First-principles data

Task: estimate the r2SCAN on HSE06 geometries result for Hᵢ-Sn_{Si} in c-silicon (charge 0, spin 1/2, about C3v symmetry, nucleus: Si with 3 Si at 2.34 to 2.35 Å and 1 Sn at 2.55 Å, 2.55 Å from the atom with the most spin, mean of 3 alike) (remark: this charge is never the stable one; sensitive to the k-mesh; the isotropic part lacks core polarization).
Answer: ²⁹Si Fermi contact term -6.05 MHz and axial component b of the ²⁹Si hyperfine tensor (A∥ = a + 2b) -3.73 MHz